{"formula": "trigonal Al6TeSe2S3", "sg": "P3m1", "xc": "MACE-MPA-0+D3(BJ) (machine-learned potential)", "remark": "without LO-TO splitting", "ω_max(Γ) [cm-1]": 413}
{"formula": "tetragonal SrMoO4", "sg": "I4/mcm", "xc": "r2SCAN meta-GGA", "theoretical density [g/cc]": 4.704, "average distance from each atom to its closest neighbor [Å]": 1.921, "length of lattice vector a [Å]": 5.785, "lattice parameter c [Å]": 10.45, "average distance from the Sr site to its 2 nearest neighbors [Å]": 2.611, "experimental value": "SrMoO4 (tetragonal, I41/a): density = 4.701 g/cm³ (298 K)"}